Relaxed structures from a DFT study of Co on Ti's site at the top of the slip by 1/3[-12-10] on (10-10) in Ti (P63/mmc)

They can include metastable forms and reference structures, such as a clean host or a free molecule. Learned potentials proposed many of the starting structures, and made any amorphous part.

A guest at one site (CoTi143, net moment 3 μB), relaxed in r2SCAN with the slip held:
144
Lattice="5.8718 -9.2776 0 5.8718 9.2776 0 0.4404 0 23.0666" pbc="T T T"
Ti 5.874 -5.796 0.766
Ti 2.935 -1.162 0.767
Ti 5.871 -1.157 0.775
Ti 8.808 -1.157 0.773
Ti 2.935 3.481 0.767
Ti 5.871 3.476 0.775
Ti 8.808 3.477 0.773
Ti 5.874 8.116 0.766
Ti 4.405 -3.48 1.645
Ti 7.339 -3.469 1.641
Ti 1.467 1.16 1.642
Ti 4.401 1.16 1.637
Ti 10.279 1.16 1.643
Ti 4.405 5.799 1.645
Ti 7.339 5.788 1.641
Ti 7.342 1.16 1.658
Ti 4.406 -5.805 3.311
Ti 7.336 -5.788 3.297
Ti 1.465 -1.171 3.297
Ti 4.404 -1.153 3.308
Ti 7.341 -1.158 3.337
Ti 10.277 -1.153 3.311
Ti 4.404 3.472 3.308
Ti 7.341 3.477 3.337
Ti 5.887 -8.118 4.212
Ti 2.945 -3.491 4.202
Ti 5.859 -3.467 4.212
Ti 8.817 -3.467 4.202
Ti 2.922 1.16 4.2
Ti 5.867 1.16 4.216
Ti 8.816 1.16 4.229
Ti 5.859 5.786 4.212
Ti 5.876 -5.801 5.835
Ti 2.922 -1.175 5.817
Ti 2.922 3.495 5.817
Ti 5.876 8.12 5.835
Ti 8.828 -1.154 5.868
Ti 5.861 -1.148 5.871
Ti 5.861 3.468 5.871
Ti 8.828 3.473 5.868
Ti 7.333 -3.451 6.749
Ti 7.333 5.77 6.749
Ti 4.407 -3.433 6.82
Ti 1.515 1.16 6.807
Ti 4.356 1.16 6.752
Ti 7.322 1.16 6.794
Ti 10.301 1.16 6.803
Ti 4.407 5.752 6.82
Ti 4.469 -5.794 8.335
Ti 7.382 -5.747 8.259
Ti 1.51 -1.211 8.259
Ti 10.341 -1.165 8.335
Ti 7.341 -1.126 8.346
Ti 7.341 3.445 8.346
Ti 4.295 -1.039 8.435
Ti 4.295 3.358 8.435
Ti 2.935 -3.461 9.339
Ti 8.806 -3.497 9.339
Ti 5.896 -3.425 9.392
Ti 8.862 1.16 9.412
Ti 5.896 5.744 9.392
Ti 5.939 -8.118 9.451
Co 2.741 1.16 9.471
Ti 5.899 1.16 9.51
Ti 7.751 -5.868 10.882
Ti 1.879 -1.091 10.882
Ti 4.822 -5.808 10.984
Ti 7.767 -1.182 10.989
Ti 10.694 -1.151 10.984
Ti 7.767 3.501 10.989
Ti 4.909 -1.178 11.089
Ti 4.909 3.498 11.089
Ti 3.448 1.16 11.817
Ti 3.34 -3.463 12.032
Ti 9.211 -3.495 12.032
Ti 6.302 -8.118 12.067
Ti 6.305 -3.508 12.051
Ti 6.347 1.16 12.104
Ti 9.24 1.16 12.071
Ti 6.305 5.827 12.051
Ti 6.307 -5.791 13.605
Ti 6.338 -1.173 13.64
Ti 9.25 -1.174 13.598
Ti 3.353 -1.119 13.558
Ti 3.353 3.438 13.558
Ti 6.338 3.492 13.64
Ti 9.25 3.493 13.598
Ti 6.307 8.111 13.605
Ti 4.824 -3.459 14.524
Ti 7.787 -3.49 14.546
Ti 1.911 1.16 14.496
Ti 4.848 1.16 14.511
Ti 10.72 1.16 14.545
Ti 4.824 5.779 14.524
Ti 7.787 5.809 14.546
Ti 7.795 1.16 14.569
Ti 4.84 -5.793 16.167
Ti 7.785 -5.812 16.163
Ti 4.837 -1.156 16.167
Ti 7.787 -1.167 16.189
Ti 10.712 -1.165 16.167
Ti 1.913 -1.147 16.163
Ti 4.837 3.475 16.167
Ti 7.787 3.486 16.189
Ti 6.314 -8.118 17.061
Ti 3.374 -3.476 17.073
Ti 6.309 -3.48 17.054
Ti 9.246 -3.483 17.073
Ti 3.382 1.16 17.054
Ti 6.309 1.16 17.061
Ti 9.254 1.16 17.078
Ti 6.309 5.799 17.054
Ti 6.312 -5.797 18.732
Ti 3.374 -1.154 18.735
Ti 6.31 -1.16 18.735
Ti 9.252 -1.162 18.744
Ti 3.374 3.473 18.735
Ti 6.31 3.48 18.735
Ti 9.252 3.481 18.744
Ti 6.312 8.116 18.732
Ti 4.843 -3.476 19.61
Ti 7.779 -3.477 19.608
Ti 1.907 1.16 19.605
Ti 4.845 1.16 19.608
Ti 7.779 1.16 19.61
Ti 10.72 1.16 19.612
Ti 4.843 5.796 19.61
Ti 7.779 5.797 19.608
Ti 4.846 -5.798 21.291
Ti 7.779 -5.798 21.287
Ti 1.908 -1.16 21.287
Ti 4.844 -1.157 21.291
Ti 7.779 -1.161 21.292
Ti 10.717 -1.16 21.291
Ti 4.844 3.477 21.291
Ti 7.779 3.48 21.292
Ti 6.313 -8.118 22.156
Ti 3.377 -3.481 22.156
Ti 6.311 -3.476 22.156
Ti 9.248 -3.477 22.156
Ti 3.374 1.16 22.153
Ti 6.315 1.16 22.159
Ti 9.247 1.16 22.157
Ti 6.311 5.795 22.156

A guest at one site (CoTi143, net moment 2.4 μB), relaxed in r2SCAN with the slip held:
144
Lattice="5.8718 -9.2776 0 5.8718 9.2776 0 0.4404 0 23.0666" pbc="T T T"
Ti 5.937 -5.799 0.749
Ti 2.869 3.479 0.747
Ti 2.935 -1.161 0.763
Ti 5.873 -1.158 0.762
Ti 8.807 -1.158 0.763
Ti 5.854 3.479 0.751
Ti 8.826 3.479 0.752
Ti 5.873 8.117 0.762
Ti 4.414 -3.489 1.623
Ti 4.394 1.169 1.623
Ti 7.34 1.17 1.625
Ti 10.286 1.169 1.623
Ti 4.394 5.789 1.623
Ti 7.34 5.788 1.625
Ti 7.339 -3.456 1.668
Ti 1.468 1.137 1.668
Ti 4.417 -5.799 3.3
Ti 7.339 -5.799 3.301
Ti 1.468 -1.168 3.316
Ti 4.405 -1.16 3.299
Ti 7.34 -1.152 3.316
Ti 10.276 -1.159 3.299
Ti 4.391 3.479 3.299
Ti 7.339 3.479 3.295
Ti 5.87 -8.12 4.214
Ti 2.936 -3.483 4.188
Ti 5.87 -3.478 4.214
Ti 8.809 -3.477 4.212
Ti 2.937 1.158 4.212
Ti 5.871 1.163 4.189
Ti 8.808 1.163 4.188
Ti 5.871 5.795 4.189
Ti 5.876 -5.799 5.841
Ti 2.939 -1.166 5.836
Ti 5.869 -1.154 5.839
Ti 8.81 -1.153 5.836
Ti 2.931 3.479 5.836
Ti 5.868 3.479 5.827
Ti 8.81 3.479 5.826
Ti 5.869 8.112 5.839
Ti 4.403 -3.481 6.768
Ti 7.343 -3.474 6.777
Ti 1.471 1.155 6.777
Ti 4.401 1.16 6.768
Ti 7.341 1.163 6.766
Ti 10.274 1.162 6.768
Ti 4.401 5.798 6.768
Ti 7.341 5.795 6.766
Ti 4.398 -5.799 8.334
Ti 7.343 -5.799 8.348
Ti 1.471 -1.163 8.346
Ti 4.402 -1.16 8.332
Ti 7.343 -1.156 8.346
Ti 10.274 -1.159 8.332
Ti 4.405 3.479 8.328
Ti 7.34 3.479 8.34
Ti 5.867 -8.117 9.376
Ti 2.937 -3.479 9.393
Ti 5.867 -3.48 9.376
Ti 8.814 -3.481 9.401
Ti 2.942 1.161 9.401
Ti 5.869 1.159 9.374
Ti 8.809 1.16 9.393
Ti 5.869 5.799 9.374
Ti 4.845 -5.799 11.001
Ti 7.786 -5.799 11.027
Ti 1.912 -1.162 11.018
Ti 4.84 -1.16 10.998
Ti 7.783 -1.158 11.018
Ti 10.712 -1.16 10.998
Ti 4.837 3.479 10.993
Ti 7.783 3.479 11.016
Ti 6.312 -8.117 12.048
Ti 6.312 -3.48 12.048
Ti 6.307 1.16 12.045
Ti 6.307 5.798 12.045
Ti 3.38 -3.48 12.057
Ti 9.25 -3.48 12.064
Ti 3.379 1.16 12.064
Ti 9.252 1.16 12.057
Ti 6.307 -5.799 13.627
Ti 3.377 -1.159 13.626
Ti 6.312 -1.162 13.62
Ti 9.249 -1.16 13.626
Ti 3.383 3.479 13.632
Ti 6.307 3.479 13.621
Ti 9.252 3.479 13.628
Ti 6.312 8.12 13.62
Ti 7.779 1.161 14.546
Ti 7.779 5.797 14.546
Ti 4.844 -3.476 14.556
Ti 7.78 -3.488 14.556
Ti 1.908 1.169 14.556
Ti 4.846 1.156 14.558
Ti 10.716 1.157 14.556
Ti 4.846 5.802 14.558
Ti 4.847 -5.799 16.197
Ti 7.78 -5.799 16.222
Ti 1.908 -1.161 16.178
Ti 4.845 -1.16 16.206
Ti 7.779 -1.158 16.178
Ti 10.717 -1.159 16.206
Ti 4.843 3.479 16.197
Ti 7.779 3.479 16.192
Ti 6.319 -8.114 17.082
Ti 3.373 -3.478 17.076
Ti 6.319 -3.483 17.082
Ti 9.241 -3.483 17.081
Ti 3.369 1.163 17.081
Ti 6.315 1.159 17.079
Ti 9.245 1.159 17.076
Ti 6.315 5.8 17.079
Ti 6.329 -1.178 18.75
Ti 9.231 -1.178 18.749
Ti 3.36 -1.142 18.749
Ti 6.329 8.137 18.75
Ti 6.281 -5.799 18.785
Ti 3.408 3.479 18.785
Ti 6.316 3.479 18.763
Ti 9.243 3.479 18.762
Ti 4.822 -3.456 19.603
Ti 4.866 1.136 19.603
Ti 7.78 1.147 19.609
Ti 10.694 1.137 19.603
Ti 4.866 5.822 19.603
Ti 7.78 5.812 19.609
Ti 7.781 -3.542 19.659
Ti 1.909 1.222 19.659
Co 7.776 -5.799 21.063
Ti 4.898 -5.799 21.257
Ti 4.845 -1.16 21.316
Ti 7.781 -1.202 21.298
Ti 10.717 -1.159 21.316
Ti 1.909 -1.117 21.298
Ti 4.789 3.479 21.257
Ti 7.781 3.479 21.286
Ti 6.357 -8.098 22.149
Ti 3.385 -3.488 22.149
Ti 6.357 -3.499 22.149
Ti 9.203 -3.497 22.149
Ti 3.332 1.178 22.149
Ti 6.303 1.169 22.148
Ti 9.257 1.169 22.149
Ti 6.303 5.79 22.148
